First-principles data

Si_C defect near the SiO2/4H-SiC(11-20) interface after nitridation of the SiO2, at a depth of 2.1 Å in the 4H-SiC from interface 2, site bound to 4 Si by r2SCAN meta-GGA (remark: one site in one model; the same calculation in HSE06 missed its lab check) → effective correlation energy U (charge +1) 0.52 eV